Simulation summary

formula; space group; case; method; remark; E_f [eV]
FrMnSb; P4/nmm; neutral Mn vacancy, 24-atom cell, from the pure elements; r2SCAN meta-GGA; -; 1.87
BiAgTe2; R-3m, #166; neutral silver vacancy defect (Vac_Ag), 28-atom cell, from the pure elements; PET-OMAD-S (machine-learned potential); -; 0.00
Ca2Pd3Ag; R-3m; neutral Ag-on-Pd antisite, 24-atom cell, from the pure elements; PET-OMat-S (machine-learned potential); -; 0.55
FeMnSi2; P4/mmm, #123; neutral manganese on the iron site (Mn_Fe), 32-atom cell, from the pure elements; r2SCAN+rVV10; doubtful: it includes the strain energy of another functional's geometry; -0.20
Ta5BGe3; P63/mcm; neutral Ta vacancy (8-fold site), 36-atom cell, from the pure elements; GGA-PBEsol; -; 0.88
PtIrMo6; Pm-3, #200; neutral iridium on the platinum site (Ir_Pt), 32-atom cell, from the pure elements; r2SCAN meta-GGA; -; -0.05
MoNi14Ga; P4/mmm; neutral Ni vacancy (site 2 of 5), 32-atom cell, from the pure elements; GAM; doubtful: it includes the strain energy of another functional's geometry; 1.78
ilmenite-type SnCdO3; -; neutral carbon interstitial (C_i), 40-atom cell, from the pure elements; SOGGA11; doubtful: it includes the strain energy of another functional's geometry; 5.52
Cr5CsSe8; C2/m, #12; neutral chromium vacancy defect (Vac_Cr) (site 3 of 3), 28-atom cell, from the pure elements; SevenNet-0 (machine-learned potential); -; 1.94
ordered GaP0.25As0.75; Cm, #8; neutral arsenic on the phosphorus site (As_P) (site 1 of 2), 32-atom cell, from the pure elements; HSE06 hybrid DFT; doubtful: it includes the strain energy of another functional's geometry; 0.10
SrAsH; R3m; neutral H interstitial, 36-atom cell, from the pure elements; HSE06 hybrid DFT; doubtful: it includes the strain energy of another functional's geometry; 1.47
W2AgYO8; C2/m, #12; neutral oxygen vacancy defect (Vac_O) (site 3 of 5), 24-atom cell, from the pure elements; r2SCAN meta-GGA; -; 5.21
BiIn2Ni2; P3m1, #156; neutral native nickel interstitial (Ni_i), 30-atom cell, from the pure elements; MS-PBEl; doubtful: it includes the strain energy of another functional's geometry; 0.74
Ni5Ge2; Cccm; neutral Ni-on-Ge antisite, 28-atom cell, Ni-rich; GGA-PBEsol; -; 0.45
ordered Sr4.5Ca0.5Si3; C2/m, #12; neutral strontium vacancy defect (Vac_Sr) (site 2 of 3), 32-atom cell, from the pure elements; r2SCAN meta-GGA; doubtful: it includes the strain energy of another functional's geometry; 2.14
In4Ir2Y3; P-6, #174; neutral hydrogen interstitial (H_i), 27-atom cell, from the pure elements; vdW-DF-cx; doubtful: it includes the strain energy of another functional's geometry; -0.41